First-principles data

Crystal; Symmetry; Case; Theory; Remark; Defect formation enthalpy ΔHf [eV]
Pt2SnSb3; Pm; neutral point defect V(Sb) (site 3 of 3), 24-atom cell, chemical potentials of the pure elements; HSE06 hybrid DFT; doubtful: it includes the strain energy of another functional's geometry; 3.14